First-principles data

* Pnma LaScO3(100) on Im-3m Ta(110): r2SCAN+rVV10 (remark: an idealized interface; this method failed its lab check) inverse interface capacitance with relaxed ions -0.5 m²/F, added equivalent oxide thickness with relaxed ions -0.2 Å